Simulation summary

According to PBEsol on HSE06 geometries, Al on Zr's site next to Y on Hf's site in HfZrO4 (space group Pc) (polar orthorhombic phase, Hf and Zr in alternate (001) planes, charge -1, spin 1/2, about C1 symmetry, nucleus: Zr with 7 O at 2.03 to 2.31 Å, 4.67 Å from the atom with the most spin) (remark: this charge is never the stable one) has an e²qQ/h (⁹¹Zr) of 24.7 MHz and a Voronoi spin population of the atom of 0.000 electrons.
According to DFT-HSE06, the Cl-vacancy pair (Cl_O–Va_O) in monoclinic ZrO₂ (charge 0, spin 1/2, on the O site with 3 Zr at a mean 2.09 Å and the O site with 3 Zr at a mean 2.09 Å, about C1 symmetry, nucleus: Zr with 7 O at 2.06 to 2.25 Å, 3.36 Å from the atom with the most spin) (remark: not checked against measurements) has an e²qQ/h (⁹¹Zr) of -27.4 MHz and a nuclear quadrupole coupling asymmetry η of 0.60.